DFT results

MACE-MPA-0+D3(BJ) (machine-learned potential) run on AlGa2In3N6 (P1, No. 1) finished: arithmetic mean of the Voigt and Reuss shear moduli = 68.38 GPa, Hill-averaged Young's modulus = 176.1 GPa, highest Γ-point phonon frequency of the simulation cell = 678.2 1/cm, alloy formation enthalpy from the P31m parent compounds AlIn5N6 and AlGa5N6 = 8.748 meV/atom, Poisson's ratio (Voigt–Reuss–Hill average) = 0.288, empirically estimated Vickers hardness = 10.32 GPa
RPBE run on HgSr (Pm-3m, No. 221), (110) surface, 14.2 Å thick finished: WF = 1.03 eV